According to r2SCANh, BaCaLaAlSe5 in Fmmm has a heat of formation of -2.04 eV atom⁻¹.

At the r²SCAN level, tetragonal YMn4Al8 in I4/mmm shows a heat of formation of -0.37 eV atom⁻¹.